DFT results

DFT (r2SCAN) run on wurtzite GaN (P63mc), Cd on Ga's site next to interstitial F, charge -1, C1 but nearly Cs symmetry, local vibrational mode: the 7th highest of 8, in a phonon gap (remark: its lab check passed, but had no case like this) finished: isotope shift of the harmonic wavenumber (¹⁵N in place of ¹⁴N at an N 2.27 Å from the defect's F) = -5.4 cm-1
DFT (r2SCAN) run on 4H-SiC (P63mc), P on Si's site next to interstitial O, 4H polytype, charge -1, Cs symmetry, local vibrational mode: the 3rd highest of 5, in a phonon gap (remark: its lab check passed, but had no case like this) finished: isotope shift of the harmonic wavenumber (¹³C in place of ¹²C at a C 1.88 Å from the defect's P) = -14.1 cm-1